DFT results

| compound | symmetry | case | method | remark | result | measured |
|---|---|---|---|---|---|---|
| fct CoPt | - | (101) surface, 8.7 Å thick | EAM (force field) | - | surface energy 2.4 J/m2 | - |
| CsKPbO3 | P21/m | - | PBEsol | - | volume 20 Å³/atom | - |
| Hf3CN2 | #71 | (010) surface, 4.6 Å thick | PBEsol | - | density of states within about 0.2 eV of the Fermi level 0.344 states/eV per atom | - |
| TiNiSi2 | #59 | (100) surface, 7.7 Å thick | PBE | - | theoretical band gap 0.0 eV | - |
| WSTe | #156 | phosphorus substitutional on tellurium (site 1 of 4), substituted fraction x = 1/12 | PBE | doubtful: it includes the strain energy of another functional's geometry | substitution energy -0.2 eV | - |
| BaSnS2 | - | (010) slab, approximately 12 Å thick, with Ca on the outermost Ba sites | PBEsol | - | mean distance to the nearest neighbour 2.646 Å; height between the outermost atoms 8.848 Å; distance from a replaced site to the nearest atom of the rest of the film 2.671 Å | - |
| Al4HfTiO10 | #38 | nitrogen substitutional on oxygen (next to 2 Al and 2 Hf), N doping level: 10% | PBEsol | doubtful: two programs disagree under PBEsol | largest spin moment on one atom 0.429 μB | - |
| rutile tin dioxide | #136 | neutral hydrogen in an interstitial position, in the tin-rich limit, using a cell of 24 atoms | r2SCAN+rVV10 | doubtful: it includes the strain energy of another functional's geometry | defect formation energy 0.7 eV | - |
| W2Cr5 | C2/m | (110) surface, 8.0 Å film | r2SCAN | doubtful | theoretical band gap 0.0 eV | - |
| MgCdS2 | #156 | (11-20) surface, 8.1 Å thick | HSE06@PBE | - | theoretical smallest direct gap 3.458 eV | - |
| CuTe2Cl | #14 | 2D slab, 2 layers thick | PBE+D4 | - | ionization energy 5.0 eV | - |
| PtTe | R-3m | neutral Pt vacancy, 28-atom cell, Pt-rich | PBE | doubtful: it includes the strain energy of another functional's geometry | defect formation energy 1.4 eV | - |
| rocksalt lead telluride | #225 | (110) surface, 4.6 Å thick | revPBE | - | ionization energy 4.7 eV | PbTe (Fm-3m): ionisation energy 5 eV (photoemission threshold) |
| InGa5Se4S2 | #8 | 2D slab, 2 layers thick | PBE+D3(BJ) | - | cleavage energy 0.3 J/m2 | - |
| NbWSe3Te | #6 | antimony substitutional on tellurium (next to 3 W), substituted fraction x = 1/4 | rev-vdW-DF2 | doubtful | density of states within about 0.4 eV of the Fermi level 0.545 states/eV per atom | - |
| Ga3Sb2P | #44 | - | PBE+D3(BJ) | - | volume 26 Å³/atom | - |